Simulation summary

| Compound | Space group | System | Method | Remark | ΔH_f [eV/atom] |
|---|---|---|---|---|---|
| Pt2SSe2Te | P3m1 | - | MS2 | doubtful: it includes the strain energy of another functional's geometry | -0.32 |
| ordered Cd0.5Zn0.5Te | I-42d | - | PBE+D3(BJ) | - | -0.38 |
| InCuBaH6 | F-43m | - | PBEsol | - | -0.08 |
| ZrHfGe2O8 | I-4 | - | PBE | - | -2.53 |
| Bi3SbS2Te4 | Cm | - | r2SCAN+D4 | doubtful: it includes the strain energy of another functional's geometry | -0.29 |
| Au2Cs2I3Br3 | Fmm2 | - | PBE+D3(BJ) | doubtful: it includes the strain energy of another functional's geometry | -1.02 |
| NbTaY2O8 | C222 | - | SevenNet-l3i5 (machine-learned potential) | - | -3.09 |
| MoSTe | - | two-dimensional structure | PBE | doubtful: it includes the strain energy of another functional's geometry | -0.55 |